Simulation summary

filled beta-Mn-type Mo₃Pd₂N, (001) facet, 10.2 Å film / r2SCAN+SOC (remark: doubtful: it includes the strain energy of another functional's geometry) / surface energy per unit area 2.71 J m-2
NaAg₂Cl₃ [I4/mmm, #139], (100) facet, 3.9 Å film / AM05 (remark: doubtful: it includes the strain energy of another functional's geometry) / surface energy per unit area 0.28 J m-2